DFT results

With r2SCAN+rVV10, we obtain for ScHf$_2$Ge$_4$VSe$_{12}$ (#6) an atomic volume of 25 A^3/atom.
Calculations on Sc$_3$Ti$_{13}$C$_8$ (#164) with DFT (r2SCAN) yield an atomic volume of 14 A^3/atom.